First-principles data

[DFT (PBEsol)] PtFe15 (space group Pm-3m), +1% uniaxial strain along [001], other dimensions held: magnetization M = 2.2 μB/atom
[TM] W2V2STe7 (space group P3m1), +1% biaxial strain in the (0001) plane: magnetization M = 0.2 μB/atom
[WC] CdMnAu2 (space group Fm-3m): magnetization M = 1.0 μB/atom
[DFT (PBEsol)] CrIr3 (space group Pm-3m), +1.5% [110]/[001] shear strain: magnetization M = 0.3 μB/atom
[DFT-LDA] MnAl2 (space group P4/mmm), 120-degree spiral spin configuration: magnetization M = 0.0 μB/atom
[r2SCAN meta-GGA] NiCl3 (space group R-3c): magnetization M = 0.3 μB/atom
[HSE06 hybrid DFT] VPbO2 (space group R-3m), moments aligned in the same direction: magnetization M = 0.5 μB/atom
[mBEEF] CrNi6Sn (space group P4/mmm): magnetization M = 0.5 μB/atom
[r2SCAN+rVV10] MgNiSn2O6 (space group R3): magnetization M = 0.2 μB/atom
[MS-PBEl] LuCo (space group R-3m): magnetization M = 0.5 μB/atom
[HSE06 hybrid DFT] MnIrZn4 (space group Immm) (remark: not the ground state): magnetization M = 0.7 μB/atom
[TM] WCo2 (space group Fd-3m), ferromagnetic configuration: magnetization M = 0.3 μB/atom
[WC] La2MnPt3As4 (space group P-4m2), ferromagnetic configuration: magnetization M = 0.4 μB/atom
[rev-vdW-DF2] MnMoIr6 (space group P-6m2), moments aligned in the same direction: magnetization M = 0.3 μB/atom
[r2SCAN meta-GGA] MnPd8 (space group I4/mmm), ferromagnetic (001) sheets with alternating magnetization: magnetization M = 0.0 μB/atom
[DFT (PBEsol)] AlVTa2O8 (space group I-4): magnetization M = 0.2 μB/atom